| compound | symmetry | case | functional | remark | result |
|---|---|---|---|---|---|
| wurtzite gallium nitride | - | B substitutional on N, charge -1, 1 unpaired electron, no free-carrier scattering, 1e20 defects/cm³, averaged over directions | r2SCAN + T-matrix and Boltzmann transport | this method missed its lab check on dopants that give free carriers; the defect's scattering is probably a little low; leaves out scattering by the defect's spin or reorientation; the change in the bonds probably reaches beyond the atoms calculated | κ_lat at 300 K with the defect modeled as a pure force-constant perturbation 102 W m⁻¹ K⁻¹ |
| a free-standing (101) film of 8 cation layers cut from polar orthorhombic (Pca21) Hf0.5Zr0.5O2 | - | polar axis c, Hf and Zr in alternate planes, with 3 H2O taken up on each face and 1 × (H⁺ taken off on the positive face and H⁺ added on the negative face) per 37 Å² cell | one-shot HSE06 on r2SCAN+rVV10 orbitals and geometries | not checked against measurements; the bare film is only metastable; sensitive to the arrangement of H | change in ionization potential relative to the bare film (from the bulk VBM, averaged over both surfaces) -1.15 eV |
| the aqueous equilibrium [Sc(C2H6O7P2)(H2O)5]⁺ ⇌ [Sc(C2H5O7P2)(H2O)4] + H2O + H⁺ | - | ligand, in any protonation state: 1-hydroxyethane-1,1-diphosphonate | PBE0-D3(BJ)/SMD//B3LYP-D4 with 12 explicit outer waters | the same calculation in ωB97M-V/SMD missed its lab check; the method's mean absolute error on like measurements is 2.2 log units | pK_a at 25 °C 0.9 |
| ruthenium monosilicide | No. 221 | Ga substitutional on Si, rich limits set by the pure elements or spontaneous vacancies, ignoring other compounds | RPBE on r2SCAN geometries | not checked against measurements; may not be converged with the cell's size | dissolution energy of Ga from bulk Ga (Ru-rich) -0.18 eV; dissolution energy of Ga from bulk Ga (Si-rich) 0.29 eV |
| aqueous oxidation of the Si-Si bond of Si(OH)3-SiH2BH3⁻ (a cluster model of boron-doped silicon) by peracetic acid | - | 3 further explicit waters, etchant at 1 mol/L, multistep oxidation | PBE0-D3(BJ)/SMD//B3LYP-D4 | this method missed its lab check | maximum Gibbs energy rise from the reactants or any minimum to a later transition state at 25 °C 86.4 kJ mol⁻¹; log10 of the per-bond transition state theory rate in s⁻¹ at 25 °C in 1 M etchant -2.3 |
| shorted capacitor of polar (Pca21) Hf0.5Zr0.5O2 (001) on Ti-ended TiN(111) and under Au(111) | - | 8 cation planes thick, ordered alloy, rock-salt TiN and fcc Au strained to fit the film, abrupt single-domain model, polarization counted from cubic fluorite, polarized away from the top interface | RPBE on r2SCAN+rVV10 geometries | the same calculation in HSE06 missed its lab check; the film became distorted at an interface | n-type SBH (polarization away from the interface) 2.16 eV; electron Schottky barrier height with polarization pointing toward the interface 0.31 eV; hole SBH at the interface on the tail side of the polarization vector 2.02 eV; φBp at the interface where P points from the film into the electrode 3.86 eV |
| HNMe2 adsorbed on GaAs(110), with one OH on each top Ga and one H on each top As | - | coverage 0.74 per nm², intact | r2SCAN+rVV10 | the surface is metastable, as it has a lower form; at best metastable, as a reacted form is lower in r2SCAN+rVV10; a bond of the surface opens | length of the shortest adsorbate-to-surface N-Ga bond 2.05 Å; shortest donor-H-to-acceptor distance in N-H···O hydrogen bonds from the adsorbate 1.83 Å; maximum change in C–N bond length upon adsorption 0.025 Å; maximum change in N–H bond length upon adsorption 0.024 Å; maximum change in C–H bond length upon adsorption -0.014 Å |
| amorphous Zn2SiO4 | - | reaction Si-O + NH3 → Si-NH2 + H-O of one molecule with one Si-O bond, at one 1.63 Å bond picked as typical, with the attacked Si bonded to 4 O, and the leaving O to 1 Si and 2 Zn at angles of 124° and 129° to the bond | r2SCAN+rVV10 | barely checked against measurements; a learned potential made the glass; other bonds change too; probably about 0.2 eV too low, to judge by coupled cluster on molecules; the search is unsure in glasses with a metal; includes the molecule's move from another atom, where it may react more easily; the attacked bond doesn't fully break | activation energy Ea from the lowest-energy pre-reaction state at the bond 1.66 eV |
| Si(110):H (1 H per top Si) | - | etch step (*Si)(*SiH)2Si• + BCl3(g) → (*Si)(*SiH)2SiCl + BCl2(g) (the dangling bond taking Cl from BCl3), 1.25 nm² cell | HSE06-D3(BJ)//r2SCAN+rVV10 | not checked against measurements | ΔE_ads prior to reaction (< 0 when bound) -0.37 eV; ΔE_rxn with reactants and products at infinite separation 0.86 eV; E(adsorbed products) − E(separated reactants) 0.56 eV; E_des of the gaseous product 0.31 eV |
| clean Al(111) single-crystal surface | - | ordered monolayer of the sulfonic acid C10H5F17O3S (R-SO3H → RSO3* + ½ H2, R = 1H,1H,2H,2H-perfluorodecyl) | r2SCAN+rVV10 on rev-vdW-DF2 geometries | this kind of calculation missed its lab check | most stable coverage by energy per molecule (among 2.42, 2.9 and 3.63) 3.63 molecules/nm² |
| Cl on O's site in amorphous In-Ga oxide (In:Ga = 2:1) | - | at an O site originally bonded to In at 2.08 Å, In at 2.14 Å, In at 2.15 Å, In at 2.40 Å | HSE | a learned potential made the glass; not checked against measurements; one site in one model | Fermi level, counted upwards from the conduction band minimum, at which the ion takes two electrons and parts into a neutral O vacancy and a distant ion (charge +1) 0.49 eV |
| amorphous InGaO_x (In/Ga = 1/1) | - | O atom (bonded to 1 In and 2 Ga; 2.89 Å from the defect) at interstitial H (charge -1; as a hydroxyl; nearest metals Ga at 2.4 Å, Ga at 2.6 Å, Ga at 2.6 Å, In at 2.7 Å and In at 3.4 Å) | LAK on r2SCAN geometries | such values missed their lab check; a learned potential made the glass; metals trap two of the electrons, and in HSE06 such forms are almost never as stable as charge +1; the sign means little, as η is near 1 | ¹⁷O QCC (C_Q) 2.83 MHz |
| cyclo[C(CH2)CHCHCHCH] on O-covered Ir(211), θ(O) = 3.7 nm⁻² | - | 1.09 nm² cell | rev-vdW-DF2 | - | net QTAIM charge on the adsorbate -0.02 e; ΔWF on adsorption -1.01 eV; highest-frequency harmonic mode of the adsorbate 3129 1/cm |
| α-calcium fluoride | - | Ge_i diffusion, path: the lowest for long-range travel, charge 0 | GGA-PBEsol | not checked against measurements | migration energy barrier 0.97 eV; activation volume for migration (positive when the barrier increases with pressure) -1.5 Å³; dE_m/dε for in-plane biaxial strain, (001) plane (ε > 0 in tension, min. over orientations) -56 meV/%; biaxial strain sensitivity of the activation energy for migration, (001) plane, tension positive, signed maximum over orientations 64 meV/%; (∂Em/∂ε)_min over orientations, uniaxial stress along [110], tension positive -96 meV/%; max. dE_m/dε over orientations (uniaxial stress ∥ [110], tensile ε > 0) 68 meV/% |
| elementary step Rh(CH2CHCH2)(CO)2(ads) → Rh(CH2CHCH2)(CO)(ads) + CO(ads) on MnP-structured RhSi(011) (cell axes b < a < c) terminated by Si, at Si precoverage of 12.6 nm⁻² | - | 1.58 nm² cell | RPBE//rev-vdW-DF2 | the barrier may be too high, as the path starts above the reactants' lowest state; the search may have missed a lower arrangement of the layer; the clean surface's value is doubtful | ΔΔE_TS (covered − clean, each vs. gas phase) 1.22 eV |
| wurtzite BeO | P63mc | F on O's site, net spin 0 μB at charge -1 and 1 μB at charge -2 | HISS + one-dimensional multiphonon theory with HSE06 coupling | one charge is never the lowest (negative U); such values missed their lab check badly, and real capture can be far faster | σn(T = 300 K) for direct multiphonon capture of an electron at a defect of charge -1 3.5e-21 cm² |